Calculated properties

tetragonal Ti₄Li₃O₈ (P4̄m2, No. 115) was studied in r²SCAN, where its atomic volume equals 9.2 Å3/atom.
Experiment gives Be3P2 (α, Ia-3) a density of 2.25 g/cm³. Within r2SCANh, Be3P2 (Cmmm) is found to have a calculated minimum direct band gap of 1.33 eV, a theoretical density of 2.25 g/cm³ and a formation energy with respect to competing phases of 25 meV atom⁻¹.
Within r²SCAN, trigonal Al₂Pt₅O₄ (P3̄m1, No. 164) is found to have an E_form of -1.56 eV/atom.
inverse spinel Ga₂NiO₄ (Imma, No. 74) was studied in r2SCAN+U+rVV10, where its atomic volume equals 10.0 Å3/atom.
Within r2SCAN+U, tetragonal MoWO₄ (P4̄2₁m, No. 113) (remark: without scattering by spins) is found to have a κph,a (300 K, r2SCAN+U BTE) of 31.00 W/mK, a lattice thermal conductivity along the b axis at room temperature (BTE, r2SCAN+U) of 31.00 W/mK, a κph ∥ c (300 K, BTE, r2SCAN with Hubbard U) of 30.08 W/mK, a r2SCAN+U Boltzmann-transport lattice thermal conductivity κl along the highest-κ direction at room temperature of 31.00 W/mK and an average lattice thermal conductivity of the isotopically pure crystal at room temperature (BTE, r2SCAN+U) of 31.55 W/mK.
Within r2SCAN+rVV10, orthorhombic BiMg₃Sb₅ (I2₁2₁2₁, No. 24) is found to have a formation energy with respect to competing phases of 60 meV atom⁻¹.
tetragonal Mo₂Tm₂O₇ (I4₁/a, No. 88) was studied in r2SCAN+U (remark: 4f moments left out), where its largest site-resolved magnetic moment equals 1.14 μB, its magnetic polarization J equals 0.35 T and its lowest energy among non-FM spin configurations, referenced to FM equals 4 meV per magnetic atom.
cubic Al₂W₂Ti₃Hf (Pn3̄m, No. 224) was studied in r²SCAN, where its atomic volume equals 16.6 Å3/atom.
Within r2SCAN+U, monoclinic CuLaO₃ (P2₁/c, No. 14) is found to have a calculated minimum direct band gap of 0.98 eV.
monoclinic V₄Nb₆TiO₁₄ (C2/c, No. 15) was studied in r2SCAN+U, where its largest site-resolved magnetic moment equals 2.22 μB, its magnetic polarization J equals 0.00 T and its lowest energy among non-FM spin configurations, referenced to FM equals -167 meV per magnetic atom.
Within r2SCAN+rVV10, trigonal Si₂Te₃ (P3̄1m, No. 162) is found to have a net magnetic moment μ of 0.00 μ_B/atom.
Within r²SCAN, trigonal Al₇Re₄Ge (P3₂12, No. 153) is found to have an rms group velocity of electrons at the Fermi energy of 1.78 10⁵ m/s, a plasma energy along the a direction of 1.54 eV, a ħω_p,b of 1.54 eV and a c-axis plasma frequency of 2.78 eV.
Within HSE, triclinic Zr₃Y₂O₉ (P1̄, No. 2) is found to have a calculated bandgap energy of 5.32 eV.
Within r2SCAN+U, KFePtO4 (P2/c) is found to have a calculated bandgap energy of 2.17 eV.
Within Boltzmann equation in PET-MAD, on a structure that the potential relaxed and DFT didn't, HfZrI2Br2 (Pmma) (temperature: 300) is found to have a MLIP-BTE ⟨κ_lat⟩ at room temperature of 8.39 W/mK, a lattice thermal conductivity (LTC) along the highest-LTC direction, MLFF-based BTE, 300 K of 13.44 W/mK, a phonon thermal conductivity κph in the direction where it is lowest, from the Boltzmann equation with an ML potential at room temperature of 0.49 W/mK, a ratio of κL along the most conductive direction to that along the least conductive at room temperature (Boltzmann transport, ML interatomic potential) of 27.33, an isotopically pure mean κL at room temperature (MLIP, BTE) of 8.44 W/mK and a MLIP-predicted mean relative line width of the phonon modes at room temperature from the Peierls-Boltzmann equation of 0.72 %.
Within r²SCAN, Cu2CdGeSe3S (Cm) is found to have a shear modulus of 26 GPa and a Young's modulus of elasticity of 69 GPa.
The (112̄3) face of hexagonal Mo₃Hf₂Si (P6₃/mmc, No. 194) was studied in r²SCAN, where its surface energy per unit area equals 2.64 J m-2.
Within r²SCAN, Zr2NbC3 (P63/mmc) is found to have an atomic volume of 12.4 Å3/atom.
trigonal Cs₂SeO₃ (P3̄m1, No. 164) was studied in r²SCAN, where its atomic volume equals 25.1 Å3/atom.
Within DD-RSH-CAM with spin-orbit coupling, BaAu2SnTe4 (C2221) is found to have a calculated minimum direct energy gap less the fundamental gap with the dielectric-dependent range-separated hybrid DD-RSH-CAM of 0.00 eV.
Within r²SCAN, tetragonal Ag₂Na₄O (I4/mmm, No. 139) is found to have a net magnetic moment μ of 0.00 μ_B/atom.
Within G0W0 from r2SCAN, triclinic K₁₀SnP₄O₁₆ (P1, No. 1) (gap: G0W0) is found to have a calculated minimum direct G0W0 band gap without excitonic effects of 7.13 eV.
monoclinic VLiO₂ (C2/m, No. 12) was studied in r2SCAN+U (remark: the magnetic order is undecided), where its net magnetic moment μ equals 0.00 μ_B/atom.
Within r2SCAN+U, tetragonal MoZn₄O₅ (P4₂/mmc, No. 131) is found to have a shear modulus of 39 GPa and a Young's modulus of elasticity of 108 GPa.
Within r²SCAN, trigonal LaK₂S₂ (P3̄m1, No. 164) is found to have an atomic volume of 36.7 Å3/atom.
Within HSE, monoclinic SiOF₆ (Cm, No. 8) is found to have a calculated bandgap energy of 6.17 eV.
hexagonal Nb₃Ta₃Ce₂S₁₂ (P6̄2m, No. 189) was studied in r²SCAN, where its atomic volume equals 20.8 Å3/atom.
Within r²SCAN, orthorhombic ZnCdAsP (P2₁2₁2₁, No. 19) is found to have a shear modulus of 38 GPa and a Young's modulus of elasticity of 96 GPa.
Within DD-r2SCANH with spin-orbit coupling, BeGaNS (R3m) is found to have a calculated bandgap energy of 1.37 eV.
tetragonal Si₂BAsO₈ (P4̄, No. 81) was studied in HSE, where its calculated minimum direct band gap equals 5.86 eV.
Within r2SCAN+U+rVV10, tetragonal Mg₃CuO₄ (I4₁/acd, No. 142) is found to have an E_form of -2.47 eV/atom.
Within Boltzmann equation in r2SCAN+rVV10, orthorhombic VK₃O₄ (Pnma, No. 62) (temperature: 300) is found to have an average frequency-normalised phonon linewidth at room temperature (Boltzmann transport, r2SCAN) of 11.58 %.